CrPbKF6 in F-43m, #216 by r2SCAN+U → density 5.49 g/cc
EuNBr in C2/m, #12 by r2SCAN → average volume per atom 23.6 Å3/atom